{"formula": "Cu1 Pd1 V2", "sg": "No. 123", "xc": "HSE06", "bulk elastic modulus [GPa]": 198}
{"formula": "Sn8GeC7", "sg": "P-4", "xc": "r²SCAN", "calculated density [g/cm^3]": 5.512, "mean nearest-neighbour (NN) spacing [Å]": 2.000, "cell length a [Å]": 5.318, "length of lattice vector c [Å]": 11.79, "average C-site bond length (4 nearest neighbors) [Å]": 2.129}